| compound | space group | system | method | remark | formation energy [eV per atom] |
|---|---|---|---|---|---|
| Mo1 Se6 W1 | P4mm, no. 99 | - | PBEsol | - | 0.2 |
| FeNi7 | P-6m2 | - | LDA | - | 0.0 |
| TiMoN2 | R-3m | - | MACE-MPA-0 (machine-learned potential) | - | -1.0 |
| Y4IrTe3 | Cmmm | Imma order | PET-OMAD-S (machine-learned potential) | - | -1.2 |
| Cu2 Ir1 Mn3 Si6 | C2/m, no. 12 | - | r²SCAN+rVV10 | - | -0.1 |
| Rb2VI5Br | I4mm | - | HSE06 | - | -1.2 |
| Ge1 Mg1 Se4 Sn2 | Pm, no. 6 | - | HSE06 | doubtful: it includes the strain energy of another functional's geometry | -0.6 |
| Ba3 Ga3 O14 Sb1 Si2 | P321, no. 150 | - | TM | doubtful: it includes the strain energy of another functional's geometry | -2.6 |